{"compound": "amorphous HfO2 with 6.7 OH/nm²", "system": "reaction Hf(NMe2)4 → HfC8H24N4(H)* (in which the surface's O-H bond parts, with what it took from the surface in brackets; Hf(NMe2)4 = tetrakis(dimethylamido)hafnium) at a full inhibitor layer of p-toluidine (bound by toluidine + OH* → C7H8N* + H2O; 4.2 per nm²), 1.19 nm² surface unit cell", "method": "rev-vdW-DF2//r2SCAN+rVV10", "remark": "not checked against measurements; a higher saddle may lie on the way; one patch of a glass that a learned potential made", "transition-state energy (relative to the separated reactants) [eV]": 2.56, "activation barrier (from the adsorbed state) [eV]": 3.15}